Relaxed structures from a DFT study of these cases:
- C on O's site with added H near the interface of amorphous HfO2 on amorphous InGaZnO4
- C on O's site near the interface of amorphous HfO2 on amorphous InGaZnO4

They can include metastable forms and reference structures, such as a clean host or a free molecule. Learned potentials proposed many of the starting structures, and made any amorphous part.

A periodic cell (CGa20HHf40In20O159Zn20, charge +3), relaxed in r2SCAN:
261
Lattice="11 0 0 0 11 0 0 0 26.3517" pbc="T T T"
O 7.925 1.143 0.092
O 6.079 8.473 0.15
In 1.753 9.39 0.27
O 4.401 5.769 0.439
O 5.254 0.13 0.471
Ga 0.86 4.404 0.712
O 3.465 8.336 0.686
O 10.363 5.634 0.797
In 9.602 2.17 0.95
Zn 5.252 2.064 0.982
O 0.242 7.98 1.165
Zn 6.969 7.524 1.607
O 7.681 9.862 1.57
O 7.196 5.481 1.658
In 1.902 1.128 1.872
In 9.714 9.5 1.929
In 4.903 9.63 1.85
O 0.749 10.341 1.902
O 0.732 2.895 1.971
O 1.838 5.435 2.007
Zn 7.289 0.642 2.175
O 3.663 2.27 2.187
Ga 9.027 5.571 2.173
In 3.654 6.665 2.173
O 6.566 2.437 2.422
O 8.755 7.476 2.37
O 9.242 3.745 2.596
Ga 0.707 6.862 2.577
O 3.253 10.608 2.739
O 9.22 0.995 2.791
Zn 6.197 4.253 2.811
O 5.351 7.785 2.814
Zn 2.961 3.887 2.889
O 2.059 7.911 3.205
O 4.569 4.945 3.494
Ga 1.757 9.745 3.542
O 5.866 10.88 3.516
Zn 4.309 1.089 3.687
O 10.478 5.982 3.655
Zn 8.215 2.548 3.845
In 0.091 3.878 3.791
O 10.248 9.267 4.014
O 1.187 0.694 4.103
O 1.984 4.024 4.595
O 7.645 5.904 4.618
In 9.06 7.565 4.612
In 10.178 0.345 4.652
In 5.764 7.023 4.727
Ga 6.777 10.289 4.981
O 6.897 3.155 5.141
O 3.685 6.738 5.075
O 7.188 8.546 5.08
O 10.087 2.71 5.187
O 2.417 9.677 5.303
O 8.202 0.458 5.423
O 3.807 1.895 5.415
In 3.688 4.667 5.585
In 2.066 0.672 6.035
Ga 7.268 4.725 5.989
Ga 2.992 8.111 6.012
Zn 5.549 2.073 6.09
O 5.598 5.439 6.419
O 5.948 0.014 6.513
O 10.972 10.704 6.584
O 9.717 7.521 6.665
Ga 10.57 3.138 6.908
O 4.668 8.463 6.859
Zn 0.174 8.812 6.855
O 1.657 7.592 7.131
Ga 7.809 0.896 7.184
O 0.972 1.968 7.431
O 8.303 4.832 7.522
O 10.995 4.833 7.487
Ga 4.744 10.12 7.599
O 3.167 4.395 7.683
Zn 5.458 6.912 7.729
O 6.586 2.206 7.761
Zn 1.712 5.786 7.76
Ga 9.63 6.11 7.803
O 3.052 10.847 7.796
O 9.264 2.158 7.862
O 8.441 10.694 8.45
In 10.479 0.509 8.542
Zn 2.325 2.737 8.475
O 7.103 7.23 8.732
In 7.878 3.384 9.046
O 0.453 9.598 9.028
Zn 5.638 1.4 9.319
O 4.083 2.502 9.343
Ga 4.391 4.415 9.323
O 4.454 6.307 9.285
Ga 2.264 10.022 9.274
O 5.577 10.436 9.267
In 7.493 9.107 9.351
O 9.955 6.684 9.631
O 1.774 6.069 9.679
O 3.549 8.781 9.709
O 6.208 4.403 9.958
Ga 10.752 8.336 10.248
O 1.342 2.92 10.264
O 7.159 1.807 10.463
Ga 3.063 7.15 10.487
O 2.392 0.255 10.616
O 10.218 1.063 10.637
In 6.231 6.468 10.569
Ga 1.524 4.657 10.748
O 9.103 9.1 10.803
O 8.898 3.93 10.857
Ga 4.734 9.69 10.905
O 3.411 4.399 11.049
Ga 9.511 5.654 11.149
O 6.285 8.608 11.141
O 1.327 8.063 11.182
In 3.093 2.183 11.317
In 8.405 0.389 11.391
Zn 0.755 0.244 11.566
Zn 7.048 3.259 11.86
O 0.128 4.956 11.933
O 7.97 6.373 11.927
O 4.389 6.601 11.917
O 5.467 0.248 11.972
C 4.882 1.278 12.324
In 10.22 2.875 12.313
O 3.793 9.281 12.439
O 0.062 9.851 12.667
Ga 4.058 4.878 12.811
In 8.434 8.399 12.826
O 8.335 1.989 12.935
O 5.872 4.264 13.011
Ga 0.976 8.263 13.004
O 0.733 1.59 13.119
Zn 5.161 8.027 13.087
H 5.363 1.815 13.164
O 10.271 7.302 13.204
O 8.053 10.408 13.161
O 2.948 3.323 13.293
O 1.933 6.592 13.466
Zn 7.016 5.816 13.677
O 9.852 4.181 13.995
Hf 0.134 5.676 14.123
O 6.822 7.737 14.088
Zn 3.268 9.861 14.168
Zn 10.84 10.891 14.172
Hf 2.246 1.968 14.628
Hf 7.865 0.912 14.693
O 4.245 5.491 14.661
O 1.66 8.759 14.775
O 3.672 0.524 14.939
O 4.363 8.329 14.949
O 6.129 2.06 15.28
Hf 2.889 6.944 15.262
O 7.158 4.925 15.368
O 9.459 0.001 15.461
Hf 5.319 3.92 15.521
O 6.546 10.532 15.627
O 1.068 0.241 15.676
O 8.914 2.372 15.774
O 0.857 2.736 15.786
O 1.53 5.479 15.774
O 10.059 6.075 15.781
O 3.474 2.973 16
Hf 8.961 4.359 16.025
Hf 5.966 8.579 16.197
Hf 5.106 0.637 16.506
Hf 10.497 1.401 16.75
Hf 1.058 9.563 16.842
O 7.634 7.816 16.922
O 2.244 7.747 17.095
O 10.605 8.149 17.245
Hf 1.944 3.45 17.446
O 5.507 4.298 17.419
Hf 0.426 6.298 17.389
O 10.8 4.191 17.464
O 5.096 7.252 17.54
O 4.859 9.813 17.453
O 8.267 4.697 17.871
O 10.492 10.586 17.866
O 2.348 10.304 18.113
O 5.834 1.398 18.165
Hf 6.72 6.066 18.201
Hf 8.89 8.755 18.246
O 1.009 1.875 18.323
O 9.337 1.941 18.35
O 2.029 5.26 18.472
O 3.382 2.499 18.555
Hf 3.543 8.534 18.818
O 7.907 10.442 18.764
Hf 5.204 3.251 19.237
Hf 9.844 3.787 19.25
O 10.555 6.094 19.263
O 8.008 7.222 19.316
Hf 2.608 0.868 19.629
Hf 9.72 0.439 19.674
O 1.675 7.918 19.671
O 5.806 5.319 19.757
Hf 6.512 0.507 20.015
O 9.901 8.903 20.034
O 6.929 2.584 20.233
Hf 1.399 5.873 20.336
O 3.433 10.032 20.305
O 8.62 4.78 20.445
O 0.64 0.1 20.489
O 4.66 1.392 20.451
O 4.32 7.613 20.452
O 0.501 4.085 20.621
O 9.849 2.236 20.73
O 4.151 3.904 20.842
Hf 9.238 6.673 20.912
O 8.258 0.322 21.111
Hf 0.664 9.12 21.071
O 2.295 1.986 21.339
O 6.115 10.006 21.445
Hf 4.678 5.812 21.572
O 0.159 7.034 21.719
Hf 7.604 3.682 21.839
Hf 0.452 2.368 21.904
O 2.566 6.028 21.948
O 8.005 7.862 21.943
Hf 4.248 9.293 22.137
Hf 4.148 2.413 22.336
O 6.503 5.293 22.301
O 2.151 8.776 22.456
Hf 7.975 9.811 22.473
O 10.142 9.583 22.608
O 4.065 0.252 22.809
O 8.917 5.537 22.79
O 6.2 2.515 22.897
O 5.093 7.48 22.998
O 4.147 4.364 23.233
O 8.801 2.897 23.278
Hf 1.599 7.063 23.438
O 0.604 0.902 23.454
O 0.491 3.513 23.526
Hf 7.264 6.779 23.573
O 8.563 0.131 24.084
O 7.231 8.824 24.151
O 3.272 2.152 24.289
Hf 9.724 4.484 24.374
Hf 10.453 10.484 24.43
O 0.135 6.108 24.526
O 3.966 9.313 24.495
O 6.156 0.378 24.574
Hf 7.359 2.056 24.595
O 2.981 6.428 24.699
Hf 4.158 0.272 24.846
O 5.897 5.95 24.884
O 0.689 8.701 24.889
Hf 1.239 2.118 25.007
Hf 3.998 4.423 25.188
O 8.565 6.433 25.177
Hf 4.603 7.522 25.319
O 8.21 3.722 25.559
O 5.568 3.146 25.745
Hf 10.218 7.333 25.843
Hf 7.304 10.104 25.829
O 10.74 3.355 25.914
O 9.345 9.283 25.934
O 10.867 0.828 25.97
O 2.256 3.76 26.015
O 2.425 0.44 26.119
Zn 6.798 4.864 26.231

A periodic cell (CGa20HHf40In20O159Zn20, charge +1), relaxed in r2SCAN:
261
Lattice="11 0 0 0 11 0 0 0 26.3517" pbc="T T T"
O 7.939 1.149 0.079
O 6.091 8.458 0.166
In 1.775 9.374 0.268
O 5.264 0.118 0.456
O 4.396 5.768 0.456
Ga 0.858 4.402 0.717
O 3.474 8.312 0.711
O 10.355 5.626 0.795
Zn 5.27 2.061 0.997
In 9.611 2.169 0.969
O 0.252 7.976 1.156
Zn 6.969 7.505 1.641
O 7.692 9.87 1.559
O 7.192 5.461 1.709
In 4.916 9.618 1.847
In 1.905 1.117 1.868
In 9.722 9.516 1.928
O 0.76 10.334 1.884
O 0.735 2.887 1.965
O 1.838 5.429 2.004
Zn 7.315 0.655 2.156
O 3.668 2.243 2.17
Ga 9.029 5.563 2.182
In 3.684 6.626 2.249
O 6.619 2.441 2.385
O 8.774 7.479 2.351
O 9.249 3.732 2.619
Ga 0.712 6.857 2.565
O 3.262 10.593 2.719
O 9.265 0.96 2.773
Zn 2.962 3.85 2.889
O 5.37 7.788 2.85
Zn 6.262 4.22 2.966
O 2.053 7.908 3.198
O 4.556 4.875 3.477
Ga 1.764 9.742 3.535
O 5.876 10.893 3.456
O 10.479 5.982 3.646
Zn 4.307 1.072 3.692
In 0.099 3.879 3.798
Zn 8.26 2.498 3.913
O 10.28 9.269 3.998
O 1.224 0.687 4.091
O 1.984 4.015 4.584
O 7.636 5.954 4.642
In 9.091 7.572 4.611
In 10.222 0.337 4.666
In 5.772 7.123 4.821
Ga 6.826 10.348 4.913
O 3.67 6.703 4.971
O 7.257 8.613 5.037
O 6.843 3.224 5.069
O 10.107 2.7 5.188
O 2.465 9.661 5.271
O 8.22 0.553 5.368
O 3.816 1.914 5.395
In 3.696 4.648 5.583
Ga 2.981 8.06 5.946
In 2.101 0.654 6.046
Ga 7.262 4.748 5.999
Zn 5.546 2.075 6.134
O 5.926 0.032 6.381
O 5.59 5.468 6.409
O 0.039 10.698 6.564
O 9.742 7.515 6.651
O 4.728 8.374 6.717
Ga 10.594 3.131 6.926
Zn 0.199 8.798 6.917
O 1.698 7.556 7.118
Ga 7.866 0.905 7.187
O 1.016 1.97 7.432
O 0.015 4.843 7.445
O 8.328 4.799 7.497
Ga 4.816 10.047 7.473
O 3.182 4.381 7.675
O 3.121 10.748 7.734
O 9.298 2.135 7.843
O 6.609 2.162 7.755
Zn 1.736 5.759 7.81
Ga 9.636 6.098 7.792
Zn 5.458 6.889 7.783
O 8.544 10.603 8.31
Zn 2.356 2.692 8.542
In 10.525 0.503 8.556
O 7.144 7.165 8.719
O 0.489 9.541 8.955
O 5.739 10.225 9.046
In 7.891 3.383 9.099
Ga 2.309 9.993 9.24
O 4.144 2.47 9.308
Ga 4.419 4.376 9.337
O 4.449 6.293 9.311
In 7.55 9.063 9.287
Zn 5.689 1.257 9.409
O 9.989 6.741 9.584
O 1.779 6.043 9.729
O 3.582 8.774 9.757
O 6.218 4.412 9.939
Ga 10.778 8.368 10.242
O 1.398 2.909 10.317
O 2.269 0.331 10.44
O 7.307 1.835 10.386
Ga 3.07 7.139 10.512
O 10.204 1.032 10.617
O 9.237 3.956 10.603
In 6.263 6.426 10.584
Ga 1.571 4.628 10.829
O 9.12 9.114 10.792
Ga 4.815 9.649 10.918
O 3.464 4.382 11.073
Ga 9.585 5.666 11.076
O 5.402 0.35 11.243
O 1.327 8.086 11.202
O 6.35 8.533 11.152
In 3.197 2.135 11.341
In 8.383 0.387 11.379
Zn 0.776 0.357 11.573
O 8.041 6.328 11.912
O 4.367 6.614 11.947
O 0.175 5.038 11.993
Zn 6.432 2.714 12.144
C 5.007 1.293 12.225
In 10.116 2.939 12.288
O 3.865 9.321 12.486
O 0.108 9.932 12.663
In 8.378 8.396 12.78
O 8.294 1.995 12.947
Ga 4.028 4.921 12.853
Ga 0.966 8.332 13.024
Zn 5.161 8.012 13.129
O 7.973 10.411 13.144
H 4.838 0.819 13.192
O 0.624 1.664 13.156
O 5.816 4.308 13.155
O 10.266 7.396 13.284
O 2.825 3.507 13.375
O 1.916 6.671 13.493
Zn 7.08 5.774 13.657
O 9.77 4.268 13.982
Hf 0.114 5.733 14.113
O 6.827 7.703 14.089
Zn 3.293 9.935 14.168
Zn 10.765 10.958 14.152
Hf 2.216 2.041 14.585
Hf 7.805 0.935 14.672
O 4.218 5.573 14.732
O 1.667 8.828 14.809
O 4.358 8.38 14.996
O 3.565 0.551 15.096
O 6.102 2.091 15.323
Hf 2.868 7 15.277
O 7.14 4.988 15.433
O 9.386 0.017 15.46
Hf 5.291 3.969 15.501
O 6.482 10.555 15.626
O 0.975 0.265 15.687
O 8.896 2.397 15.762
O 0.842 2.761 15.792
O 1.508 5.527 15.78
O 10.045 6.092 15.813
O 3.456 3.029 16.008
Hf 8.943 4.384 16.018
Hf 5.944 8.62 16.233
Hf 5.073 0.685 16.527
Hf 10.462 1.414 16.73
Hf 1.044 9.591 16.83
O 7.617 7.836 16.939
O 2.237 7.774 17.126
O 10.6 8.17 17.253
Hf 1.934 3.457 17.444
O 5.497 4.327 17.432
Hf 0.416 6.313 17.388
O 10.802 4.206 17.48
O 4.866 9.851 17.519
O 5.081 7.296 17.598
O 8.272 4.7 17.896
O 10.46 10.6 17.872
O 2.334 10.319 18.122
O 5.843 1.43 18.19
Hf 6.711 6.071 18.187
O 0.997 1.884 18.334
Hf 8.885 8.766 18.25
O 9.317 1.957 18.356
O 2.027 5.265 18.482
O 3.382 2.495 18.552
Hf 3.541 8.554 18.813
O 7.897 10.449 18.779
Hf 5.201 3.268 19.23
Hf 9.827 3.801 19.243
O 10.552 6.107 19.276
O 8.007 7.224 19.319
Hf 2.588 0.877 19.626
Hf 9.709 0.457 19.669
O 1.67 7.924 19.692
O 5.804 5.343 19.764
Hf 6.502 0.523 20.02
O 9.896 8.897 20.046
O 6.922 2.602 20.247
Hf 1.392 5.88 20.336
O 3.4 10.043 20.325
O 0.623 0.11 20.496
O 4.651 1.397 20.463
O 8.62 4.792 20.464
O 4.312 7.641 20.476
O 0.493 4.095 20.633
O 9.834 2.251 20.737
O 4.148 3.914 20.844
Hf 9.233 6.687 20.913
O 8.25 0.331 21.119
Hf 0.666 9.126 21.071
O 2.285 1.996 21.345
O 6.107 10.011 21.449
Hf 4.675 5.824 21.571
O 0.154 7.041 21.734
Hf 7.604 3.692 21.849
Hf 0.441 2.383 21.904
O 2.563 6.033 21.951
O 7.995 7.866 21.953
Hf 4.241 9.29 22.133
Hf 4.141 2.416 22.335
O 6.494 5.297 22.31
O 2.144 8.781 22.471
Hf 7.97 9.818 22.475
O 10.136 9.584 22.614
O 4.059 0.248 22.815
O 8.906 5.541 22.805
O 6.193 2.524 22.902
O 5.091 7.48 23.008
O 4.14 4.367 23.238
O 8.796 2.902 23.293
Hf 1.593 7.064 23.441
O 0.597 0.908 23.452
O 0.48 3.518 23.533
Hf 7.252 6.781 23.586
O 8.562 0.13 24.084
O 7.222 8.829 24.156
O 3.266 2.153 24.289
Hf 9.707 4.497 24.391
Hf 10.451 10.484 24.432
O 0.129 6.112 24.534
O 3.962 9.31 24.524
O 6.158 0.385 24.566
Hf 7.35 2.07 24.604
O 2.976 6.427 24.705
Hf 4.159 0.273 24.849
O 5.893 5.944 24.904
O 0.691 8.701 24.891
Hf 1.232 2.119 25.005
Hf 3.994 4.424 25.192
O 8.56 6.447 25.184
Hf 4.596 7.513 25.352
O 8.182 3.749 25.561
O 5.558 3.139 25.747
Hf 10.214 7.34 25.85
Hf 7.299 10.107 25.829
O 10.727 3.353 25.918
O 9.347 9.287 25.928
O 10.868 0.83 25.968
O 2.247 3.763 26.009
O 2.424 0.434 26.111
Zn 6.758 4.854 26.29

A periodic cell (CGa20HHf40In20O159Zn20, charge +3), relaxed in r2SCAN:
261
Lattice="11 0 0 0 11 0 0 0 26.3517" pbc="T T T"
O 7.898 1.157 0.071
O 6.098 8.476 0.189
In 1.837 9.385 0.303
O 5.279 0.127 0.43
O 4.513 5.744 0.451
Ga 0.935 4.524 0.753
O 10.405 5.708 0.83
O 3.488 8.259 0.826
In 9.492 2.318 0.902
Zn 5.331 2.076 1.007
O 0.321 8.043 1.221
O 7.722 9.891 1.557
Zn 7.036 7.596 1.671
In 1.93 1.198 1.759
O 7.245 5.531 1.757
In 4.942 9.632 1.848
In 9.763 9.616 1.946
O 0.785 10.42 1.895
O 1.915 5.626 2.036
O 3.723 2.258 2.134
O 0.956 3.071 2.051
Zn 7.375 0.677 2.159
Ga 9.087 5.654 2.209
O 6.733 2.492 2.349
In 3.887 6.496 2.302
O 8.827 7.559 2.384
O 9.322 3.812 2.608
O 3.288 10.674 2.626
Ga 0.768 6.97 2.669
O 9.31 1.052 2.77
Zn 2.886 3.795 2.914
O 5.457 7.832 2.902
Zn 6.345 4.242 2.979
O 4.582 4.716 3.427
O 5.921 10.945 3.397
Ga 1.825 9.964 3.559
Zn 4.344 1.127 3.68
O 10.488 6.072 3.706
O 1.8 8.102 3.66
In 0.109 3.97 3.828
Zn 8.32 2.572 3.885
O 1.25 0.758 4.13
O 10.139 9.406 4.067
O 1.967 4.123 4.638
In 9.083 7.694 4.633
In 10.261 0.424 4.727
O 3.737 6.655 4.738
O 7.703 6.112 4.793
In 5.801 7.268 4.932
Ga 6.844 10.461 4.9
O 6.955 3.373 5.073
O 10.108 2.757 5.203
O 7.302 8.752 5.222
O 2.829 9.858 5.194
O 8.244 0.645 5.415
O 3.892 2.139 5.361
In 3.799 4.574 5.515
Ga 2.771 8.031 5.454
In 2.208 0.707 6.05
Zn 5.69 2.141 6.049
O 5.693 0.145 6.142
Ga 7.313 4.866 6.101
O 5.6 5.535 6.431
O 4.642 8.299 6.584
O 0.158 10.727 6.66
O 1.644 7.542 6.806
Ga 10.713 3.222 6.886
O 9.525 7.711 7.112
Zn 0.244 8.837 7.097
Ga 8.162 1.074 7.216
Ga 4.728 10.025 7.188
O 1.123 2.073 7.272
O 0.063 4.95 7.39
O 6.776 2.2 7.704
O 3.288 4.454 7.657
O 8.274 4.967 7.698
Zn 1.844 5.848 7.7
O 3.104 10.687 7.748
Zn 5.134 6.888 7.796
O 9.488 2.281 7.953
Ga 9.755 6.077 8.043
O 8.779 10.777 8.341
Zn 2.431 2.8 8.395
In 8.326 8.798 8.56
In 10.853 0.659 8.704
O 5.817 10.346 8.707
O 6.603 7.737 8.902
O 0.453 9.252 9.106
Zn 5.695 1.252 9.16
In 7.999 3.382 9.174
Ga 2.274 9.835 9.187
O 4.155 2.404 9.281
Ga 4.416 4.304 9.415
O 4.468 6.207 9.454
O 1.768 6.056 9.625
O 9.846 6.722 9.808
O 3.611 8.711 9.787
O 1.722 0.397 9.953
O 1.291 2.95 10.007
O 6.238 4.311 10.009
Ga 5.409 9.192 10.055
O 7.153 1.747 10.396
In 6.342 6.339 10.531
Ga 2.988 7.089 10.6
O 8.859 9.163 10.613
O 10.119 1.15 10.734
Ga 1.506 4.597 10.675
Ga 10.733 8.434 10.719
O 9.079 4.029 10.866
O 3.373 4.225 11.084
In 8.336 0.226 11.244
In 3.003 1.954 11.209
O 5.381 10.799 11.273
O 1.501 7.956 11.42
Ga 9.651 5.732 11.475
O 6.134 8.268 11.464
Zn 0.736 0.307 11.59
Zn 6.76 2.971 11.892
O 7.821 6.181 12.021
O 0.353 4.916 12.06
O 4.055 6.522 12.086
In 10.07 2.788 12.286
O 10.965 9.727 12.341
C 4.697 10.763 12.335
O 10.084 7.359 12.494
In 8.098 8.323 12.606
O 3.877 9.819 12.576
O 8.176 1.918 12.919
Ga 3.905 4.776 12.851
Zn 4.94 7.942 13.03
H 4.9 0.496 13.118
O 5.667 4.002 13.058
O 7.925 10.337 13.098
O 0.58 1.463 13.212
Ga 0.809 8.017 13.162
O 2.407 3.749 13.576
Zn 6.841 5.673 13.641
O 9.877 4.166 13.913
O 1.772 6.653 14.027
O 6.654 7.643 14.125
Zn 10.837 10.675 14.06
Hf 0.774 4.884 14.28
Zn 2.934 9.797 14.392
Hf 7.859 0.834 14.638
Hf 2.192 1.895 14.603
O 4.36 5.354 14.671
O 1.125 9.165 14.687
O 4.128 8.324 14.803
O 3.614 0.441 15.02
O 6.119 1.876 15.271
O 7.186 4.837 15.304
O 9.52 0.013 15.386
Hf 5.368 3.738 15.505
O 0.802 2.958 15.617
O 6.551 10.401 15.595
O 8.894 2.394 15.738
O 10.445 5.895 15.652
Hf 3.279 6.707 15.716
O 1.087 0.447 15.803
Hf 9.04 4.389 15.867
O 3.499 2.864 15.98
Hf 5.969 8.459 15.966
O 1.907 5.254 16.124
Hf 5.076 0.461 16.507
Hf 10.479 1.481 16.706
Hf 0.906 9.64 16.848
O 4.988 6.853 16.939
O 7.511 7.778 16.962
O 2.135 7.84 17.086
O 10.493 8.147 17.242
Hf 1.975 3.534 17.442
O 5.633 4.142 17.404
Hf 0.447 6.323 17.386
O 4.777 9.575 17.356
O 10.87 4.202 17.524
O 8.355 4.798 17.762
O 10.406 10.647 17.854
Hf 6.734 5.987 18.061
O 2.258 10.375 18.129
O 5.686 1.259 18.199
O 1.003 1.914 18.265
O 9.321 2.006 18.341
Hf 8.803 8.752 18.286
O 3.345 2.604 18.617
O 2.055 5.31 18.603
O 7.855 10.469 18.795
Hf 3.357 8.7 18.915
Hf 9.822 3.843 19.238
Hf 5.184 3.263 19.253
O 10.53 6.137 19.26
O 7.939 7.21 19.306
Hf 2.517 0.974 19.615
O 5.719 5.385 19.638
Hf 9.637 0.505 19.662
O 1.586 7.996 19.719
O 9.842 8.913 20.045
Hf 6.447 0.519 20.061
O 6.91 2.591 20.216
O 3.344 10.135 20.345
O 8.543 4.819 20.398
Hf 1.342 5.916 20.387
O 4.288 7.709 20.423
O 0.545 0.173 20.501
O 4.618 1.442 20.496
O 0.431 4.135 20.669
O 9.755 2.307 20.757
O 4.171 3.954 20.864
Hf 9.192 6.698 20.894
O 8.219 0.344 21.14
Hf 0.567 9.183 21.145
O 2.238 2.057 21.348
Hf 4.671 5.873 21.531
O 6.07 10.032 21.485
Hf 7.611 3.7 21.838
O 0.108 7.086 21.763
Hf 0.383 2.401 21.919
O 2.562 6.092 21.962
O 8 7.903 21.955
O 6.498 5.342 22.238
Hf 4.208 9.322 22.17
Hf 4.119 2.463 22.343
O 2.118 8.825 22.475
Hf 7.95 9.85 22.513
O 10.124 9.621 22.652
O 4.017 0.269 22.839
O 8.899 5.534 22.785
O 6.175 2.563 22.881
O 5.066 7.514 22.995
O 4.141 4.419 23.23
O 8.743 2.962 23.36
O 0.587 0.952 23.469
O 0.444 3.552 23.547
Hf 1.608 7.103 23.474
Hf 7.27 6.796 23.57
O 8.566 0.133 24.113
O 7.213 8.827 24.177
O 3.283 2.217 24.319
Hf 9.702 4.553 24.436
O 6.16 0.401 24.527
Hf 10.457 10.536 24.483
Hf 7.289 2.121 24.632
O 0.147 6.152 24.559
O 3.945 9.323 24.585
O 2.99 6.454 24.746
Hf 4.158 0.303 24.86
O 5.926 5.958 24.875
O 0.714 8.737 24.931
Hf 1.218 2.203 25.006
Hf 4.026 4.427 25.177
O 8.607 6.455 25.174
Hf 4.622 7.519 25.376
O 5.608 3.141 25.721
O 8.241 3.744 25.7
Hf 7.298 10.135 25.83
Hf 10.252 7.388 25.894
O 10.837 0.939 25.983
O 10.786 3.456 25.976
O 2.279 3.826 26.023
O 9.369 9.317 25.954
O 2.401 0.455 26.081
Zn 6.781 4.923 26.329
